Simulation summary

G0W0@ωB97X-D3(BJ)//ωB97X-D3(BJ) run on gaseous Ni(EtCp), name: (ethylcyclopentadienyl)nickel (remark: not checked against measurements) finished: ionization energy of occupied level 31, counted from the highest, degenerate levels grouped = 21.9 eV, ionization energy of occupied level 32, counted from the highest, degenerate levels grouped = 24.4 eV, ionization energy of occupied level 33, counted from the highest, degenerate levels grouped = 26.4 eV
r2SCAN + one-dimensional multiphonon theory with HSE06 coupling run on zinc blende ZnS (F-43m), interstitial H atom, net spin 1 μB at charge 0 and 0 μB at charge -1 (remark: one charge is never the lowest (negative U); from an extrapolated curve; other routes probably dominate; such values missed their lab check badly, and real capture can be far faster) finished: direct NMP hole capture cross section, 300 K, charge state -1 = 4.6e-16 cm²